DFT results

According to optB88-vdW, Cu3Co2 (R-3m) has a magnetization M of 0.61 μB per atom.
According to GGA-PBE, RuTlK2F6 (Fm-3m) has a magnetization M of 0.10 μB per atom.
According to r²SCAN, Ag4Ru (P-1) (remark: not the ground state) has a magnetization M of 0.00 μB per atom.
According to rev-vdW-DF2, MnPSe3 (R-3) (at 4 GPa) has a magnetization M of 0.00 μB per atom.